{"formula": "K2MoS4", "sg": "Pnma", "xc": "r²SCAN+rVV10", "rms displacement at 298 K (S, a) [Å]": 0.159, "rms displacement at 298 K (S, b) [Å]": 0.177, "rms displacement at 298 K (S, c) [Å]": 0.181}
{"formula": "SrZn2N2", "sg": "P-3m1", "case": "at 300 kelvin", "xc": "r2SCAN", "lattice thermal conductivity within one 100 nm grain (a) [W/(m K)]": 5.7, "lattice thermal conductivity within one 100 nm grain (b) [W/(m K)]": 5.7, "lattice thermal conductivity within one 100 nm grain (c) [W/(m K)]": 6.3}
{"formula": "AuInSnSe3", "sg": "Cmcm", "case": "CB electrons", "xc": "r²SCAN + SOC", "remark": "The undoped crystal's own electrons and holes change the coefficient by 10 μV/K or more up to 10¹⁹ per cm³ at 600 K and up to 10¹⁹ at 900 K, and the second set's often at heavier doping and lower temperature too. Those values hang on the gap, and on giving electrons and holes the same relaxation time. r2SCAN usually makes a gap too narrow. HSE06 gives these bands a gap of 0.63 eV", "Seebeck coefficient at 900 K (doping 1e+18 per cm³) [μV/K]": -20, "Seebeck coefficient at 900 K (doping 1e+19 per cm³) [μV/K]": -147, "Seebeck coefficient at 900 K (doping 1e+20 per cm³) [μV/K]": -242, "Seebeck coefficient at 900 K (doping 1e+21 per cm³) [μV/K]": -99}
{"formula": "defect chalcopyrite CdAl2Se4", "sg": "I-4", "case": "CB electrons", "xc": "r²SCAN + SOC", "Seebeck coefficient at 900 K (doping 1e+18 per cm³) [μV/K]": -450, "Seebeck coefficient at 900 K (doping 1e+19 per cm³) [μV/K]": -257, "Seebeck coefficient at 900 K (doping 1e+20 per cm³) [μV/K]": -102}